Calculated properties

AuBr2HRb4 in P2/m, No. 10; r2SCAN+rVV10 shifted to the HSE06 gap; optical absorption edge at 1 μm⁻¹ (direct transitions only) 3.63 eV; calculated excess of the optical onset over the energy gap 0.17 eV; optical absorption edge at 10 μm⁻¹ (direct transitions only) 4.18 eV; direct absorption coefficient at 589 nm 0.00 per μm; limiting efficiency of a 0.5-micrometre-thick solar cell based on the direct absorption spectrum 0.9 %
C12H8MnN2Se3Sn in P-1, No. 2; r2SCAN+rVV10; average atomic basin volume of nitrogen from Bader analysis 13.6 Å³; average atomic basin volume of hydrogen from Bader analysis 6.7 Å³; average atomic basin volume of manganese from Bader analysis 13.1 Å³; average atomic basin volume of tin from Bader analysis 20.6 Å³; average atomic basin volume of carbon from Bader analysis 10.4 Å³; average atomic basin volume of selenium from Bader analysis 38.7 Å³
Sc3TiZn4 in P4/mmm, No. 123; r2SCAN; g(EF) 0.60 per eV per atom
Be2Br8Cs3 in R-3m, No. 166; r2SCAN+rVV10; formation energy per atom -1.48 eV per atom